Relaxed structures from a DFT study of Al substituting for Si at the coincidence interface of tetragonal MoSi2(110) with Ru(0001)

They can include metastable forms and reference structures, such as a clean host or a free molecule. Learned potentials proposed many of the starting structures, and made any amorphous part.

A periodic cell (AlMo42Ru76Si83), relaxed in r2SCAN with the first 40 atoms held:
202
Lattice="11.2827 3.9183 0 2.2264 11.755 0 -0.1415 0.4858 22.0889" pbc="T T T"
Ru 4.517 6.763 18.339
Ru 7.718 11.385 18.328
Ru 2.118 11.882 18.348
Ru 8.414 4.146 18.404
Ru 5.794 4.339 18.433
Ru 3.049 4.601 18.406
Ru 10.044 6.391 18.44
Ru 10.327 11.201 18.42
Ru 9.198 13.716 18.431
Ru 4.152 2.087 18.53
Ru 1.459 2.294 18.458
Ru 1.868 7.049 18.457
Ru 11.603 8.72 18.48
Ru 8.821 8.961 18.473
Ru 7.291 6.722 18.571
Ru 6.128 9.218 18.63
Ru 3.401 9.275 18.559
Ru 4.854 11.588 18.589
Ru 11.992 13.379 18.613
Si 0.218 2.161 20.59
Si 4.746 4.825 20.564
Si 9.343 4.796 20.554
Si 2.537 6.048 20.6
Si 4.74 10 20.601
Si 9.266 10.03 20.606
Si 9.257 12.56 20.561
Mo 2.497 3.477 20.746
Mo 4.809 7.426 20.72
Si 2.464 8.647 20.668
Si 7.117 8.63 20.689
Mo 2.495 11.251 20.725
Mo 6.958 11.342 20.727
Mo 11.532 11.267 20.733
Si 4.717 12.712 20.682
Si 4.84 2.19 20.785
Mo 7.038 3.479 20.784
Si 7.064 5.976 20.786
Mo 9.29 7.379 20.767
Si 11.446 14.008 20.783
Si 11.501 8.676 20.881
Si 3.795 6.26 0.838
Si 6.019 10.171 0.843
Si 3.751 11.462 0.849
Si 8.261 11.472 0.842
Si 1.524 2.332 0.872
Si 6.065 2.344 0.899
Si 3.781 3.637 0.861
Si 8.308 3.633 0.868
Mo 1.535 4.949 0.881
Mo 6.034 4.949 0.887
Mo 10.565 4.936 0.887
Si 8.309 6.25 0.884
Si 1.508 7.548 0.864
Si 10.523 7.542 0.918
Si 6.035 7.558 0.864
Mo 3.776 8.854 0.865
Mo 8.279 8.874 0.87
Si 10.546 10.171 0.86
Mo 6.005 12.785 0.874
Mo 10.533 12.76 0.878
Si 12.808 14.083 0.875
Si 0.391 1.668 3.131
Mo 2.656 2.986 3.138
Mo 7.176 2.984 3.138
Si 4.919 4.298 3.141
Si 9.444 4.295 3.134
Si 2.644 5.593 3.141
Si 7.152 5.591 3.132
Mo 4.904 6.903 3.133
Mo 9.419 6.905 3.142
Si 2.657 8.214 3.123
Si 7.168 8.22 3.123
Si 11.694 8.218 3.141
Si 4.886 9.508 3.124
Si 9.403 9.514 3.129
Mo 2.637 10.819 3.133
Mo 7.149 10.824 3.131
Mo 11.67 10.82 3.135
Si 4.898 12.133 3.133
Si 9.414 12.131 3.131
Si 7.129 13.429 3.136
Si 11.65 13.422 3.126
Si 1.539 2.34 5.407
Si 6.058 2.346 5.404
Si 3.769 3.635 5.413
Si 8.294 3.635 5.396
Mo 1.52 4.946 5.394
Mo 6.039 4.945 5.39
Mo 10.558 4.943 5.392
Si 3.779 6.255 5.391
Si 8.304 6.253 5.4
Si 10.539 7.546 5.405
Si 1.507 7.551 5.395
Si 6.015 7.551 5.39
Mo 3.768 8.865 5.388
Mo 8.289 8.863 5.381
Si 6.035 10.181 5.397
Si 10.555 10.177 5.398
Si 3.754 11.471 5.394
Si 8.264 11.472 5.394
Mo 6.015 12.785 5.39
Mo 10.532 12.783 5.385
Si 12.806 14.092 5.394
Mo 7.176 3.001 7.645
Mo 4.907 6.911 7.618
Si 7.183 8.225 7.61
Si 9.396 9.515 7.644
Mo 2.644 10.822 7.648
Mo 7.145 10.835 7.639
Mo 11.666 10.82 7.64
Si 11.644 13.421 7.628
Si 0.405 1.678 7.685
Mo 2.648 2.989 7.66
Si 4.913 4.311 7.681
Si 9.446 4.293 7.685
Si 2.626 5.585 7.713
Si 7.166 5.593 7.668
Mo 9.429 6.89 7.654
Si 2.652 8.202 7.688
Si 11.67 8.209 7.661
Si 4.902 9.522 7.657
Si 4.901 12.143 7.676
Si 9.399 12.133 7.66
Si 7.126 13.443 7.651
Si 6.051 7.569 9.729
Si 10.495 10.27 9.829
Mo 10.529 12.769 9.837
Si 8.345 14.004 9.832
Si 12.728 14.064 9.829
Mo 1.428 4.891 9.902
Mo 10.608 4.91 9.891
Mo 6.067 4.958 9.893
Si 10.444 7.617 9.931
Mo 3.787 8.909 9.883
Mo 8.267 8.866 9.853
Si 3.799 11.393 9.922
Mo 6.016 12.846 9.894
Si 1.541 2.333 10.015
Si 3.819 3.696 9.967
Si 8.3 6.217 10.011
Al 3.754 6.293 10.027
Si 6.062 10.179 10.035
Si 8.315 3.685 10.058
Si 1.533 7.516 10.068
Si 8.222 11.455 10.055
Ru 5.583 2.849 12.019
Ru 11.431 7.02 12.001
Ru 10.275 9.52 12.044
Ru 3.641 12.489 12.029
Ru 2.877 3.046 12.068
Ru 8.736 7.281 12.147
Ru 5.943 7.508 12.128
Ru 2.123 10.237 12.095
Ru 7.232 5.042 12.213
Ru 4.444 5.236 12.215
Ru 3.215 7.742 12.226
Ru 7.518 9.848 12.177
Ru 4.818 10.023 12.177
Ru 11.764 11.903 12.196
Ru 9.143 12.091 12.213
Ru 10.589 14.283 12.191
Ru 9.846 4.854 12.291
Ru 1.776 5.568 12.27
Ru 6.382 12.192 12.266
Ru 4.203 2.094 14.244
Ru 7.3 6.667 14.246
Ru 4.566 6.847 14.249
Ru 11.577 8.692 14.233
Ru 6.094 9.111 14.246
Ru 10.388 11.117 14.237
Ru 2.187 11.799 14.245
Ru 9.146 13.695 14.249
Ru 1.485 2.311 14.25
Ru 8.459 4.142 14.345
Ru 5.785 4.36 14.284
Ru 2.998 4.549 14.271
Ru 10.052 6.468 14.257
Ru 1.821 7.084 14.343
Ru 8.836 8.904 14.266
Ru 3.38 9.335 14.283
Ru 7.657 11.37 14.328
Ru 4.899 11.599 14.272
Ru 11.957 13.459 14.256
Ru 2.898 2.99 16.346
Ru 9.903 4.87 16.291
Ru 4.452 5.234 16.28
Ru 11.781 11.874 16.347
Ru 9.104 12.097 16.278
Ru 5.602 2.779 16.37
Ru 7.172 5.123 16.385
Ru 1.707 5.479 16.376
Ru 11.468 7.126 16.374
Ru 8.724 7.337 16.354
Ru 5.985 7.55 16.384
Ru 3.27 7.771 16.356
Ru 10.258 9.576 16.377
Ru 7.508 9.772 16.362
Ru 4.795 10.011 16.371
Ru 2.073 10.224 16.379
Ru 6.317 12.278 16.378
Ru 3.605 12.48 16.35
Ru 10.643 14.296 16.375

A periodic cell (AlMo42Ru76Si83), relaxed in r2SCAN with the first 40 atoms held:
202
Lattice="11.2827 3.9183 0 2.2264 11.755 0 -0.1415 0.4858 22.0889" pbc="T T T"
Ru 4.517 6.763 18.339
Ru 7.718 11.385 18.328
Ru 2.118 11.882 18.348
Ru 8.414 4.146 18.404
Ru 5.794 4.339 18.433
Ru 3.049 4.601 18.406
Ru 10.044 6.391 18.44
Ru 10.327 11.201 18.42
Ru 9.198 13.716 18.431
Ru 4.152 2.087 18.53
Ru 1.459 2.294 18.458
Ru 1.868 7.049 18.457
Ru 11.603 8.72 18.48
Ru 8.821 8.961 18.473
Ru 7.291 6.722 18.571
Ru 6.128 9.218 18.63
Ru 3.401 9.275 18.559
Ru 4.854 11.588 18.589
Ru 11.992 13.379 18.613
Si 0.218 2.161 20.59
Si 4.746 4.825 20.564
Si 9.343 4.796 20.554
Si 2.537 6.048 20.6
Si 4.74 10 20.601
Si 9.266 10.03 20.606
Si 9.257 12.56 20.561
Mo 2.497 3.477 20.746
Mo 4.809 7.426 20.72
Si 2.464 8.647 20.668
Si 7.117 8.63 20.689
Mo 2.495 11.251 20.725
Mo 6.958 11.342 20.727
Mo 11.532 11.267 20.733
Si 4.717 12.712 20.682
Si 4.84 2.19 20.785
Mo 7.038 3.479 20.784
Si 7.064 5.976 20.786
Mo 9.29 7.379 20.767
Si 11.446 14.008 20.783
Si 11.501 8.676 20.881
Si 3.797 6.255 0.837
Si 6.022 10.165 0.843
Si 3.754 11.457 0.849
Si 8.263 11.467 0.843
Si 1.526 2.326 0.871
Si 6.068 2.338 0.899
Si 3.784 3.631 0.861
Si 8.311 3.628 0.868
Mo 1.538 4.943 0.881
Mo 6.037 4.943 0.886
Mo 10.568 4.93 0.888
Si 8.312 6.244 0.884
Si 1.511 7.543 0.864
Si 10.525 7.536 0.918
Si 6.037 7.553 0.864
Mo 3.779 8.849 0.866
Mo 8.281 8.869 0.87
Si 10.548 10.166 0.859
Mo 6.007 12.78 0.874
Mo 10.536 12.755 0.877
Si 12.811 14.077 0.875
Si 0.396 1.657 3.132
Mo 2.661 2.975 3.137
Mo 7.181 2.973 3.138
Si 4.925 4.287 3.139
Si 9.45 4.285 3.135
Si 2.649 5.582 3.139
Si 7.158 5.58 3.13
Mo 4.91 6.892 3.133
Mo 9.424 6.895 3.141
Si 2.663 8.204 3.123
Si 7.173 8.21 3.124
Si 11.699 8.206 3.139
Si 4.892 9.498 3.124
Si 9.408 9.503 3.128
Mo 2.643 10.807 3.133
Mo 7.154 10.813 3.132
Mo 11.675 10.809 3.134
Si 4.903 12.122 3.134
Si 9.418 12.12 3.131
Si 7.134 13.417 3.137
Si 11.655 13.411 3.125
Si 1.545 2.323 5.41
Si 6.065 2.329 5.403
Si 3.775 3.618 5.408
Si 8.302 3.62 5.397
Mo 1.528 4.93 5.39
Mo 6.046 4.931 5.388
Mo 10.565 4.929 5.392
Si 3.789 6.24 5.388
Si 8.312 6.237 5.397
Si 1.513 7.535 5.389
Si 6.02 7.535 5.389
Si 10.548 7.53 5.405
Mo 3.779 8.844 5.389
Mo 8.296 8.847 5.381
Si 6.04 10.163 5.404
Si 10.563 10.16 5.396
Si 3.763 11.455 5.397
Si 8.271 11.455 5.396
Mo 6.022 12.768 5.394
Mo 10.538 12.766 5.384
Si 12.813 14.077 5.395
Mo 7.184 2.987 7.645
Mo 4.903 6.876 7.64
Mo 9.436 6.877 7.65
Si 7.193 8.207 7.606
Si 9.411 9.497 7.642
Mo 2.639 10.787 7.625
Mo 7.158 10.807 7.644
Mo 11.681 10.794 7.639
Si 11.653 13.403 7.628
Si 0.419 1.646 7.701
Mo 2.659 2.979 7.659
Si 4.927 4.28 7.662
Si 9.453 4.276 7.682
Si 2.639 5.566 7.688
Si 7.173 5.576 7.667
Si 2.652 8.186 7.67
Si 11.684 8.184 7.661
Si 4.9 9.507 7.684
Si 4.915 12.126 7.694
Si 9.412 12.116 7.663
Si 7.141 13.421 7.654
Si 6.09 7.539 9.73
Mo 8.291 8.852 9.85
Si 10.519 10.252 9.832
Mo 10.549 12.757 9.836
Si 8.365 13.989 9.843
Si 12.756 14.049 9.821
Si 3.831 3.666 9.946
Mo 1.486 4.878 9.898
Mo 10.583 4.915 9.895
Mo 6.046 4.96 9.883
Si 10.462 7.601 9.914
Mo 3.801 8.768 9.889
Mo 6.065 12.848 9.897
Si 1.555 2.287 10.034
Si 8.313 6.198 10.016
Si 3.753 6.253 10.001
Si 6.085 10.139 10.04
Al 3.803 11.359 9.96
Si 8.245 11.434 10.05
Si 8.321 3.67 10.051
Si 1.543 7.48 10.06
Ru 5.57 2.867 12.014
Ru 11.431 7.033 11.989
Ru 2.873 3.046 12.054
Ru 8.731 7.291 12.15
Ru 5.94 7.538 12.131
Ru 10.265 9.534 12.059
Ru 2.123 10.257 12.089
Ru 3.616 12.52 12.139
Ru 7.223 5.047 12.204
Ru 4.409 5.284 12.155
Ru 3.221 7.73 12.228
Ru 7.52 9.859 12.177
Ru 4.816 10.044 12.155
Ru 11.764 11.906 12.19
Ru 9.138 12.103 12.21
Ru 10.585 14.288 12.19
Ru 9.838 4.86 12.296
Ru 1.752 5.567 12.277
Ru 6.377 12.208 12.274
Ru 4.204 2.105 14.245
Ru 7.296 6.671 14.243
Ru 4.567 6.847 14.245
Ru 11.57 8.696 14.235
Ru 6.093 9.122 14.245
Ru 10.385 11.129 14.234
Ru 9.14 13.705 14.248
Ru 1.48 2.33 14.256
Ru 8.452 4.148 14.344
Ru 5.773 4.372 14.274
Ru 3.002 4.558 14.262
Ru 10.047 6.475 14.259
Ru 1.819 7.089 14.346
Ru 8.833 8.909 14.268
Ru 3.375 9.337 14.269
Ru 7.651 11.379 14.33
Ru 4.901 11.598 14.28
Ru 2.172 11.799 14.256
Ru 11.954 13.463 14.254
Ru 2.898 2.997 16.346
Ru 9.897 4.874 16.292
Ru 4.45 5.239 16.278
Ru 11.778 11.879 16.347
Ru 9.101 12.101 16.278
Ru 5.6 2.787 16.369
Ru 7.167 5.125 16.384
Ru 1.707 5.48 16.376
Ru 11.465 7.131 16.377
Ru 8.721 7.34 16.355
Ru 5.984 7.554 16.385
Ru 3.271 7.774 16.354
Ru 10.257 9.582 16.376
Ru 7.505 9.776 16.362
Ru 4.792 10.01 16.369
Ru 2.071 10.224 16.38
Ru 6.317 12.283 16.38
Ru 3.604 12.483 16.353
Ru 10.64 14.299 16.373

A periodic cell (AlMo42Ru76Si83), relaxed in r2SCAN with the first 40 atoms held:
202
Lattice="11.2827 3.9183 0 2.2264 11.755 0 -0.1415 0.4858 22.0889" pbc="T T T"
Ru 4.517 6.763 18.339
Ru 7.718 11.385 18.328
Ru 2.118 11.882 18.348
Ru 8.414 4.146 18.404
Ru 5.794 4.339 18.433
Ru 3.049 4.601 18.406
Ru 10.044 6.391 18.44
Ru 10.327 11.201 18.42
Ru 9.198 13.716 18.431
Ru 4.152 2.087 18.53
Ru 1.459 2.294 18.458
Ru 1.868 7.049 18.457
Ru 11.603 8.72 18.48
Ru 8.821 8.961 18.473
Ru 7.291 6.722 18.571
Ru 6.128 9.218 18.63
Ru 3.401 9.275 18.559
Ru 4.854 11.588 18.589
Ru 11.992 13.379 18.613
Si 0.218 2.161 20.59
Si 4.746 4.825 20.564
Si 9.343 4.796 20.554
Si 2.537 6.048 20.6
Si 4.74 10 20.601
Si 9.266 10.03 20.606
Si 9.257 12.56 20.561
Mo 2.497 3.477 20.746
Mo 4.809 7.426 20.72
Si 2.464 8.647 20.668
Si 7.117 8.63 20.689
Mo 2.495 11.251 20.725
Mo 6.958 11.342 20.727
Mo 11.532 11.267 20.733
Si 4.717 12.712 20.682
Si 4.84 2.19 20.785
Mo 7.038 3.479 20.784
Si 7.064 5.976 20.786
Mo 9.29 7.379 20.767
Si 11.446 14.008 20.783
Si 11.501 8.676 20.881
Si 3.796 6.258 0.837
Si 6.02 10.168 0.844
Si 3.753 11.459 0.849
Si 8.262 11.469 0.843
Si 1.524 2.328 0.871
Si 6.066 2.34 0.9
Si 3.782 3.634 0.861
Si 8.309 3.63 0.868
Mo 1.536 4.946 0.881
Mo 6.035 4.946 0.887
Mo 10.566 4.933 0.888
Si 8.31 6.247 0.884
Si 1.509 7.545 0.864
Si 10.523 7.538 0.918
Si 6.036 7.555 0.865
Mo 3.777 8.851 0.866
Mo 8.279 8.871 0.871
Si 10.546 10.168 0.86
Mo 6.005 12.782 0.874
Mo 10.534 12.757 0.878
Si 12.809 14.08 0.876
Si 0.392 1.662 3.132
Mo 2.657 2.981 3.136
Mo 7.178 2.979 3.139
Si 4.921 4.293 3.139
Si 9.446 4.29 3.134
Si 2.645 5.588 3.14
Si 7.154 5.586 3.131
Mo 4.906 6.898 3.135
Mo 9.421 6.899 3.142
Si 2.659 8.21 3.123
Si 7.169 8.215 3.125
Si 11.695 8.212 3.139
Si 4.888 9.504 3.124
Si 9.403 9.509 3.131
Mo 2.639 10.813 3.136
Mo 7.15 10.818 3.131
Mo 11.671 10.814 3.135
Si 4.899 12.127 3.135
Si 9.415 12.126 3.131
Si 7.129 13.422 3.138
Si 11.652 13.417 3.126
Si 1.541 2.33 5.406
Si 6.06 2.337 5.403
Si 3.77 3.626 5.407
Si 8.296 3.629 5.397
Mo 1.522 4.938 5.391
Mo 6.04 4.939 5.389
Mo 10.56 4.935 5.392
Si 3.784 6.248 5.389
Si 8.306 6.247 5.399
Si 1.507 7.543 5.39
Si 6.017 7.543 5.394
Si 10.541 7.539 5.404
Mo 3.771 8.855 5.392
Mo 8.291 8.852 5.384
Si 6.034 10.172 5.4
Si 10.557 10.169 5.398
Si 3.757 11.464 5.402
Si 8.266 11.465 5.396
Mo 6.015 12.779 5.392
Mo 10.535 12.776 5.385
Si 12.808 14.087 5.395
Mo 7.179 2.999 7.647
Mo 4.892 6.883 7.645
Si 7.186 8.23 7.627
Si 9.405 9.506 7.646
Mo 7.161 10.83 7.617
Mo 11.677 10.807 7.64
Si 11.642 13.412 7.63
Si 0.41 1.665 7.684
Mo 2.648 2.986 7.656
Si 4.919 4.291 7.663
Si 9.448 4.284 7.684
Si 2.632 5.577 7.691
Si 7.166 5.587 7.666
Mo 9.432 6.878 7.651
Si 2.643 8.201 7.668
Si 11.676 8.197 7.661
Si 4.901 9.504 7.676
Mo 2.644 10.812 7.657
Si 4.911 12.121 7.705
Si 9.401 12.124 7.66
Si 7.131 13.434 7.651
Si 6.076 7.543 9.734
Si 10.506 10.253 9.834
Mo 10.521 12.756 9.836
Si 8.347 13.996 9.834
Si 12.723 14.045 9.832
Si 3.825 3.677 9.95
Mo 1.476 4.894 9.899
Mo 10.611 4.896 9.892
Mo 6.039 4.971 9.882
Si 10.463 7.603 9.912
Mo 3.75 8.827 9.881
Mo 8.322 8.834 9.864
Mo 6.024 12.889 9.903
Si 1.541 2.323 10.015
Si 8.307 6.205 10.021
Si 3.745 6.273 10.011
Al 6.058 10.152 10.026
Si 3.788 11.36 9.96
Si 8.31 3.678 10.051
Si 1.529 7.492 10.057
Si 8.219 11.433 10.065
Ru 5.573 2.861 12.013
Ru 11.431 7.033 11.986
Ru 2.867 3.059 12.063
Ru 5.946 7.555 12.132
Ru 10.266 9.534 12.068
Ru 2.111 10.242 12.097
Ru 3.632 12.496 12.052
Ru 7.226 5.047 12.2
Ru 4.408 5.281 12.154
Ru 8.732 7.291 12.159
Ru 3.225 7.725 12.223
Ru 7.544 9.85 12.2
Ru 4.776 10.029 12.202
Ru 11.761 11.905 12.188
Ru 9.139 12.099 12.218
Ru 6.38 12.175 12.249
Ru 10.581 14.291 12.187
Ru 9.838 4.862 12.288
Ru 1.753 5.561 12.282
Ru 4.201 2.099 14.24
Ru 1.483 2.317 14.25
Ru 7.292 6.669 14.243
Ru 4.57 6.845 14.245
Ru 11.571 8.693 14.239
Ru 6.093 9.123 14.248
Ru 10.387 11.128 14.24
Ru 2.179 11.804 14.245
Ru 9.139 13.703 14.247
Ru 8.452 4.148 14.341
Ru 5.775 4.37 14.272
Ru 3.005 4.556 14.264
Ru 10.051 6.47 14.259
Ru 1.82 7.089 14.344
Ru 8.837 8.904 14.279
Ru 3.369 9.332 14.281
Ru 7.653 11.38 14.333
Ru 4.898 11.608 14.272
Ru 11.951 13.461 14.254
Ru 2.897 2.993 16.345
Ru 9.899 4.872 16.291
Ru 4.452 5.238 16.279
Ru 11.779 11.878 16.348
Ru 9.103 12.102 16.28
Ru 5.599 2.785 16.367
Ru 7.168 5.124 16.384
Ru 1.709 5.48 16.374
Ru 11.466 7.127 16.375
Ru 8.722 7.336 16.355
Ru 5.984 7.554 16.384
Ru 3.271 7.771 16.354
Ru 10.26 9.581 16.379
Ru 7.506 9.776 16.363
Ru 4.79 10.014 16.371
Ru 2.068 10.227 16.378
Ru 6.315 12.282 16.379
Ru 3.603 12.483 16.35
Ru 10.64 14.3 16.372

A periodic cell (AlMo42Ru76Si83), relaxed in r2SCAN with the first 40 atoms held:
202
Lattice="11.2827 3.9183 0 2.2264 11.755 0 -0.1415 0.4858 22.0889" pbc="T T T"
Ru 4.517 6.763 18.339
Ru 7.718 11.385 18.328
Ru 2.118 11.882 18.348
Ru 8.414 4.146 18.404
Ru 5.794 4.339 18.433
Ru 3.049 4.601 18.406
Ru 10.044 6.391 18.44
Ru 10.327 11.201 18.42
Ru 9.198 13.716 18.431
Ru 4.152 2.087 18.53
Ru 1.459 2.294 18.458
Ru 1.868 7.049 18.457
Ru 11.603 8.72 18.48
Ru 8.821 8.961 18.473
Ru 7.291 6.722 18.571
Ru 6.128 9.218 18.63
Ru 3.401 9.275 18.559
Ru 4.854 11.588 18.589
Ru 11.992 13.379 18.613
Si 0.218 2.161 20.59
Si 4.746 4.825 20.564
Si 9.343 4.796 20.554
Si 2.537 6.048 20.6
Si 4.74 10 20.601
Si 9.266 10.03 20.606
Si 9.257 12.56 20.561
Mo 2.497 3.477 20.746
Mo 4.809 7.426 20.72
Si 2.464 8.647 20.668
Si 7.117 8.63 20.689
Mo 2.495 11.251 20.725
Mo 6.958 11.342 20.727
Mo 11.532 11.267 20.733
Si 4.717 12.712 20.682
Si 4.84 2.19 20.785
Mo 7.038 3.479 20.784
Si 7.064 5.976 20.786
Mo 9.29 7.379 20.767
Si 11.446 14.008 20.783
Si 11.501 8.676 20.881
Si 3.795 6.26 0.838
Si 6.02 10.171 0.843
Si 3.752 11.462 0.849
Si 8.261 11.472 0.843
Si 1.524 2.331 0.872
Si 6.066 2.343 0.9
Si 3.782 3.636 0.862
Si 8.308 3.633 0.868
Mo 1.536 4.948 0.881
Mo 6.035 4.949 0.887
Mo 10.565 4.935 0.888
Si 8.31 6.249 0.884
Si 1.508 7.548 0.863
Si 10.524 7.541 0.918
Si 6.035 7.557 0.865
Mo 3.777 8.853 0.865
Mo 8.279 8.874 0.87
Si 10.546 10.171 0.86
Mo 6.005 12.785 0.874
Mo 10.534 12.76 0.878
Si 12.808 14.082 0.875
Si 0.392 1.667 3.131
Mo 2.657 2.986 3.137
Mo 7.177 2.984 3.14
Si 4.92 4.297 3.141
Si 9.445 4.295 3.134
Si 2.645 5.592 3.141
Si 7.153 5.59 3.132
Mo 4.905 6.902 3.135
Mo 9.42 6.904 3.142
Si 2.658 8.213 3.121
Si 7.169 8.22 3.123
Si 11.696 8.217 3.142
Si 4.887 9.508 3.122
Si 9.404 9.514 3.128
Mo 2.638 10.817 3.133
Mo 7.15 10.823 3.131
Mo 11.67 10.819 3.134
Si 4.899 12.133 3.135
Si 9.414 12.13 3.132
Si 7.13 13.428 3.137
Si 11.651 13.421 3.125
Si 1.54 2.339 5.41
Si 6.058 2.342 5.41
Si 3.771 3.634 5.412
Si 8.295 3.634 5.398
Mo 1.521 4.947 5.392
Mo 6.039 4.946 5.394
Mo 10.559 4.941 5.391
Si 3.781 6.254 5.395
Si 8.306 6.252 5.397
Si 1.507 7.548 5.391
Si 6.014 7.55 5.388
Si 10.542 7.546 5.404
Mo 3.769 8.862 5.387
Mo 8.29 8.861 5.381
Si 6.035 10.18 5.396
Si 10.556 10.175 5.397
Si 3.754 11.47 5.395
Si 8.264 11.472 5.396
Mo 6.017 12.783 5.391
Mo 10.533 12.781 5.385
Si 12.806 14.092 5.392
Mo 2.636 2.986 7.639
Mo 4.892 6.909 7.645
Mo 9.429 6.893 7.649
Si 7.188 8.226 7.608
Si 9.399 9.518 7.642
Mo 7.145 10.828 7.636
Mo 11.674 10.818 7.639
Si 11.644 13.421 7.628
Si 0.409 1.678 7.686
Mo 7.184 2.999 7.65
Si 4.931 4.304 7.679
Si 9.45 4.295 7.685
Si 2.638 5.574 7.718
Si 7.17 5.597 7.665
Si 2.644 8.208 7.666
Si 11.672 8.208 7.661
Si 4.902 9.516 7.657
Mo 2.645 10.813 7.65
Si 4.897 12.137 7.676
Si 9.399 12.133 7.66
Si 7.119 13.448 7.675
Si 6.073 7.586 9.733
Si 10.502 10.27 9.833
Mo 10.529 12.771 9.837
Si 8.351 13.996 9.848
Si 12.729 14.065 9.83
Mo 1.423 4.931 9.908
Mo 10.617 4.913 9.889
Mo 6.085 5.018 9.887
Si 10.448 7.621 9.917
Mo 3.787 8.853 9.875
Mo 8.281 8.875 9.852
Si 3.794 11.372 9.925
Mo 6.004 12.776 9.895
Si 1.571 2.348 10.027
Al 3.851 3.686 9.963
Si 8.314 6.223 10.008
Si 3.756 6.299 10.022
Si 6.061 10.175 10.029
Si 8.322 3.691 10.055
Si 1.535 7.515 10.051
Si 8.228 11.451 10.055
Ru 5.554 2.862 12.015
Ru 11.435 7.03 11.979
Ru 3.648 12.492 12.023
Ru 2.861 3.019 12.137
Ru 8.73 7.286 12.148
Ru 5.951 7.516 12.133
Ru 10.264 9.524 12.055
Ru 2.115 10.236 12.095
Ru 7.23 5.039 12.211
Ru 4.396 5.273 12.154
Ru 3.221 7.726 12.215
Ru 7.515 9.85 12.179
Ru 4.812 10.027 12.164
Ru 11.767 11.9 12.185
Ru 9.14 12.099 12.214
Ru 10.585 14.286 12.19
Ru 9.838 4.86 12.285
Ru 1.748 5.554 12.289
Ru 6.386 12.203 12.282
Ru 7.297 6.665 14.244
Ru 4.564 6.845 14.245
Ru 11.567 8.693 14.24
Ru 6.088 9.115 14.245
Ru 10.386 11.121 14.235
Ru 2.182 11.799 14.241
Ru 4.207 2.096 14.256
Ru 1.476 2.307 14.253
Ru 8.455 4.143 14.344
Ru 5.775 4.369 14.271
Ru 3.003 4.556 14.272
Ru 10.05 6.468 14.256
Ru 1.823 7.085 14.344
Ru 8.833 8.905 14.267
Ru 3.375 9.333 14.273
Ru 7.656 11.372 14.333
Ru 4.895 11.595 14.273
Ru 11.954 13.457 14.251
Ru 9.144 13.699 14.251
Ru 2.896 2.991 16.348
Ru 9.901 4.87 16.29
Ru 4.452 5.237 16.278
Ru 11.779 11.875 16.346
Ru 9.104 12.099 16.28
Ru 5.602 2.785 16.369
Ru 7.169 5.122 16.384
Ru 1.707 5.48 16.376
Ru 11.464 7.125 16.375
Ru 8.723 7.337 16.354
Ru 5.984 7.55 16.385
Ru 3.272 7.772 16.354
Ru 10.256 9.579 16.378
Ru 7.506 9.772 16.362
Ru 4.792 10.009 16.37
Ru 2.071 10.224 16.377
Ru 6.316 12.278 16.38
Ru 3.602 12.478 16.351
Ru 10.643 14.297 16.373
